Computed values

Sn2SiSe3S in Cm, monoclinic, Cm order with 39% unlike pairs by HSE06 (remark: doubtful: it relaxed to a cell whose proportions differ from the given one's by over 8%) → energy relative to the Cm ordering with 56% unlike pairs 2.910 meV atom⁻¹